Calculated properties

Task: estimate the TASK result for an Al-for-Si substitution at a Si dangling bond whose Si is back-bonded to two C and one N, near the nitrided SiO2/4H-SiC(11-20) interface (0.7 Å into the 4H-SiC from interface 2) (remark: one site in one model; shallow levels aren't counted).
Answer: thermodynamically stable charge state with E_F at the 4H-SiC valence band maximum 0.00 e and stable charge state at the CBM of 4H-SiC -1 e